Simulation summary

Formula & Case & Method & Remark & Result \\
\hline
(010)-oriented 180° domain boundary in polar orthorhombic HfO$_2$, space group Pca2_1 & with the tetragonal pattern reversed and the polar layers shifted by half a cell, strained across the polar axis by 0% along a and +1.5% along b & r2SCAN+rVV10 & not checked against measurements; the cell's two walls differ & domain-wall energy 357.6 mJ/m²; barrier to translate the whole wall by one step with each O remaining in its original cation tetrahedron 261.5 mJ/m²; zero-barrier field for whole-wall motion (T = 0 K, oxygen remaining in its tetrahedral cation cage) 14 MV/cm \\
InGaZnO$_4$ in the amorphous phase & O atom (bonded to 2 In, 1 Ga and 1 Zn; 3.51 Å from the defect) at interstitial H (charge -1; as H on metal; nearest metals In at 1.7 Å, Ga at 2.4 Å, In at 2.6 Å, In at 3.1 Å and In at 3.2 Å) & LAK on r2SCAN geometries & such values missed their lab check; a learned potential made the glass; usually not the lowest form at this charge & ¹⁷O quadrupole coupling constant (C_Q) -2.10 MHz \\
O$_2$ adsorbate on the clean (111) surface of palladium & coverage 0.95 per nm², intact & vdW-DF2 & - & shortest adsorbate–surface O–Pd distance 2.06 Å \\
gaseous InF & name: indium monofluoride & ωB97M-V//ωB97X-D3(BJ) & not checked against measurements & vertical ionisation energy (VIE) 10.06 eV; adiabatic ionization energy (AIE) 10.00 eV; vertical electron affinity 0.14 eV; EA_ad 0.19 eV; vertical electron detachment energy of the anion 0.22 eV \\